How well do first-principles methods describe hexagonal LaBr3?

Density
- calculated, r²SCAN+rVV10: 5.08 g/cm³
- calculated, HSE06 hybrid DFT: 4.943 g/cm³
- calculated, r2SCAN meta-GGA: 4.94 g/cm³
- calculated, DFT (PBE): 4.865 g/cm³
- calculated, DFT (PBEsol): 5.201 g/cm³
- expt.: 5.1 g/cm³ (hexagonal, 298 K)
- expt.: 5.057 g/cm³ (298 K)
- expt.: 5.2 g/cm³ (single crystal)

Band gap
- calculated, LAK, on the r²SCAN+rVV10 structure: 3.88 eV
- calculated, DD-r²SCANH with spin-orbit coupling: 5.37 eV
- calculated, LC-ωPBE, on the r²SCAN+rVV10 structure: 9.70 eV
- calculated, B3LYP, on the r²SCAN+rVV10 structure: 5.04 eV
- calculated, mTASK, on the r²SCAN+rVV10 structure: 4.27 eV
- calculated, DFT-LDA: 3.10 eV
- calculated, TASK, on the r²SCAN+rVV10 structure: 4.07 eV
- calculated, GW (G0W0 from PBE): 5.97 eV
- calculated, PBE0: 5.34 eV
- calculated, DFT (PBEsol): 3.16 eV
- calculated, vdW-DF3-opt2: 3.03 eV
- calculated, HSE06 hybrid DFT: 4.64 eV
- calculated, BLYP: 2.65 eV
- calculated, DFT (PBE): 3.02 eV
- expt.: 5.3 eV

Cohesive energy
- calculated, diffusion Monte Carlo, on the r²SCAN+rVV10 structure: 4.51 eV/atom
- calculated, DFT (PBE): 4.11 eV/atom
- calculated, r2SCAN meta-GGA: 4.28 eV/atom
- calculated, r²SCAN+rVV10: 4.47 eV/atom
- expt.: 4.32 eV per atom (heats of formation)